Simulation summary

orthorhombic YCdInS4 [No. 74] by HSE06 => calculated smallest direct gap 2.14 eV, calculated band gap in the presence of spin-orbit coupling 2.13 eV